{"formula": "baddeleyite-type hafnium(IV) oxide", "case": "Sc_{Hf}-F_{O} associate, charge 0, on the O site with 3 Hf at 2.04 to 2.14 Å, atom: Hf with 6 O at 2.03 to 2.22 Å and 1 F at 2.13 Å, 2.1 Å from the defect", "xc": "HSE06 ΔSCF on r²SCAN geometries", "remark": "such values missed their lab check, which had only other elements; the frozen core may make Hf's shifts 10 to 20% too large", "ΔBE(Hf 4f) vs. defect-free bulk [eV]": 0.30}
{"formula": "hexagonal La2O3", "sg": "P-3m1", "case": "Hf on La's site next to a vacancy of O, charge +3, on the O site with 4 La at 2.37 to 2.45 Å, atom: Hf with 6 O at 2.12 to 2.16 Å, part of the defect", "xc": "r²SCAN ΔSCF", "remark": "such values missed their lab check, which had only other elements; the frozen core may make Hf's shifts 10 to 20% too large", "ΔE_B(Hf 4f) relative to Hf_La (q = +1) [eV]": 0.07, "initial-state term of ΔE_B(Hf 4f) (reference: Hf on the La site, defect charge +1) [eV]": 0.06, "final-state contribution to the Hf 4f core-level shift relative to Hf on the La site in charge state +1 [eV]": 0.01}
{"formula": "all-amorphous HfO2-on-SiO2 stack", "case": "Hf atom (bonded to 6 O at 2.01 to 2.21 Å; bonded to the added O; 1.4 Å into the amorphous HfO2 from the interface) at interstitial O (charge +2; 1.8 Å into the amorphous HfO2 from the interface) in a stack", "xc": "HSE06 ΔSCF", "remark": "atoms' shifts narrowly missed their lab check; one small model of the interface; includes a wider rearrangement of the stack; atoms move off their sites; the frozen core made Hf's shifts 21% too large in test molecules", "Hf 4f chemical shift relative to the same atom in the absence of the defect [eV]": 0.84}
{"formula": "(100)-oriented orthorhombic Hf0.5Zr0.5O2 on amorphous SiO2", "case": "Hf atom (bonded to 6 O at 2.00 to 2.19 Å; 2.4 Å from the defect's centre; 3.4 Å into the orthorhombic Hf0.5Zr0.5O2 from the interface) at an O vacancy (charge +2; 4.5 Å into the orthorhombic Hf0.5Zr0.5O2 from the interface) in a stack", "xc": "PBEsol ΔSCF on HSE06 geometries", "remark": "atoms' shifts narrowly missed their lab check; one small model of the interface; the alloy is an ordered stand-in; the frozen core made Hf's shifts 21% too large in test molecules", "Hf 4f chemical shift relative to the same atom in the absence of the defect [eV]": -0.01, "Hf 4f initial-state shift referenced to the same atom without the defect [eV]": -0.04, "final-state term of ΔE_B(Hf 4f) relative to the same atom in the defect-free model [eV]": 0.03}
{"formula": "single-layer WS2 with an amorphous HfO2 overlayer", "case": "Hf atom (bonded to 5 O at 1.92 to 2.19 Å; 2.5 Å from the defect's centre; 6.7 Å into the amorphous HfO2 from the interface) at an O vacancy (charge +2; 5.2 Å into the amorphous HfO2 from the interface) in a stack", "xc": "PBEsol ΔSCF on HSE06+D3(BJ) geometries", "remark": "atoms' shifts narrowly missed their lab check; one small model of the interface; includes a wider rearrangement of the stack; the frozen core made Hf's shifts 21% too large in test molecules", "Hf 4f chemical shift relative to the same atom in the absence of the defect [eV]": 0.61, "Hf 4f initial-state shift referenced to the same atom without the defect [eV]": 0.63, "final-state term of ΔE_B(Hf 4f) relative to the same atom in the defect-free model [eV]": -0.02}
{"formula": "all-amorphous HfO2-on-Al2O3 stack", "case": "Hf atom (bonded to 6 O at 1.99 to 2.23 Å; 4.7 Å from the defect's centre; 1.6 Å into the amorphous HfO2 from the interface) at an O vacancy with added H (charge +3; 1.2 Å into the amorphous HfO2 from the interface) in a stack", "xc": "r²SCAN ΔSCF on HSE06 geometries", "remark": "atoms' shifts narrowly missed their lab check; one small model of the interface; includes a wider rearrangement of the stack; atoms move off their sites; the passivant doesn't stay bonded at the defect; the frozen core made Hf's shifts 21% too large in test molecules", "Hf 4f binding energy shift relative to the average inside the defect-free amorphous HfO2 [eV]": 0.35}
{"formula": "sapphire (aluminum(III) oxide)", "case": "Hf_{Al}-Ge_{Al} associate, charge -2, atom: Hf with 6 O at 1.98 to 2.21 Å, part of the defect", "xc": "r²SCAN ΔSCF", "remark": "such values missed their lab check, which had only other elements; the frozen core may make Hf's shifts 10 to 20% too large; less sure, as charge may have moved towards the hole", "ΔE_B(Hf 4f) relative to Hf_Al (q = +1) [eV]": -2.87, "final-state contribution to the Hf 4f core-level shift relative to Hf on the Al site in charge state +1 [eV]": -0.45}
{"formula": "all-amorphous HfO2-on-InGaZn4O7 stack", "case": "Hf atom (bonded to 7 O at 2.00 to 2.31 Å; 2.4 Å from the defect's centre; 1.4 Å into the amorphous HfO2 from the interface) at an O vacancy with added 2 H (charge +4; 0.5 Å into the amorphous InGaZn4O7 from the interface) in a stack", "xc": "HSE06 ΔSCF", "remark": "atoms' shifts narrowly missed their lab check; one small model of the interface; includes a wider rearrangement of the stack; an unsure alignment; atoms move off their sites; the passivant doesn't stay bonded at the defect; the defect has rebonded away from its first site; the frozen core made Hf's shifts 21% too large in test molecules", "Hf 4f binding energy shift relative to the average inside the defect-free amorphous HfO2 [eV]": 0.70}
{"formula": "single-layer WSe2 with an amorphous HfO2 overlayer", "case": "Hf atom (bonded to 6 O at 2.06 to 2.29 Å and 1 Cl at 2.47 Å; bonded to the added Cl; 2.7 Å into the amorphous HfO2 from the interface) at an O dangling bond (backed by two Hf) with Cl in place of the O (charge 0; 0.9 Å into the amorphous HfO2 from the interface) in a stack", "xc": "HSE06 ΔSCF on HSE06+D3(BJ) geometries", "remark": "atoms' shifts narrowly missed their lab check; one small model of the interface; the frozen core made Hf's shifts 21% too large in test molecules", "Hf 4f chemical shift relative to the same atom in the absence of the defect [eV]": -0.11}
{"formula": "HfO2/Si(001) interface", "case": "Hf atom (bonded to 5 O at 1.96 to 2.17 Å and 1 Si at 3.08 Å; 1.9 Å from the defect's centre; 2.1 Å into the amorphous HfO2 from the interface) at an O vacancy (charge 0; 1.0 Å into the amorphous HfO2 from the interface) in a stack", "xc": "r²SCAN ΔSCF on HSE06 geometries", "remark": "atoms' shifts narrowly missed their lab check; one small model of the interface; a final state kept from drawing electrons into an empty level; the frozen core made Hf's shifts 21% too large in test molecules", "Hf 4f chemical shift relative to the same atom in the absence of the defect [eV]": 0.08}